r2SCAN+rVV10 on rev-vdW-DF2 geometries predicts that an ordered monolayer of the carboxylic acid C3H6O2 (R-COOH → RCOO* + H*, R = ethyl, H* on a surface anion) on bare rutile TiO2(110) (remark: this kind of calculation missed its lab check; sensitive to the slab's thickness; at one density or more, not every molecule is bonded to the surface; at one density or more, protons moved, so the layer isn't quite the equation's product) has an optimal packing density among 2.61, 3.49 and 5.23 (lowest energy per molecule) of 2.61 molecules/nm².

rev-vdW-DF2 predicts that an ordered monolayer of the phosphonic acid C11H23O3P (R-PO(OH)2 → RPO3H* + ½ H2, R = undec-10-enyl) on clean Pt(111) (remark: this kind of calculation missed its lab check; at one density or more, includes a rearrangement of the surface) has an optimal packing density among 3.75, 4.28 and 5 (lowest energy per molecule) of 3.75 molecules/nm².

r2SCAN+rVV10 on rev-vdW-DF2 geometries gives an ordered monolayer of the alkyne C8H6 (R-C≡CH → RCC* + ½ H2, R = phenyl) on clean Ir(111) (remark: this kind of calculation missed its lab check) an optimal packing density among 3.93, 4.49 and 5.24 (lowest energy per molecule) of 3.93 molecules/nm².

optB88-vdW on rev-vdW-DF2 geometries predicts that an ordered monolayer of the carboxylic acid C7HF5O2 (R-COOH → RCOO* + ½ H2, R = pentafluorophenyl) on clean W(110) (remark: this kind of calculation missed its lab check; at one density or more, a carboxylate has bent over, and binds through its carbon too) has an optimal packing density among 2.83, 3.54 and 4.04 (lowest energy per molecule) of 4.04 molecules/nm².